Computed values

r2SCANh run on Sr₂V₃O₉ (Cc) finished: r2SCANh band gap = 2.38 eV, difference between the direct and fundamental band gaps (r2SCANh) = 0.02 eV
r2SCANh run on SrNi₄O₈ (R3̄m) finished: r2SCANh band gap = 1.20 eV, difference between the direct and fundamental band gaps (r2SCANh) = 0.01 eV
r2SCANh run on Gd₃CuO₆ (P1̄) finished: r2SCANh band gap = 1.77 eV, difference between the direct and fundamental band gaps (r2SCANh) = 0.34 eV
r2SCANh run on Rb₃NaRu₂O₈ (P3̄m1) finished: r2SCANh band gap = 2.31 eV, difference between the direct and fundamental band gaps (r2SCANh) = 0.02 eV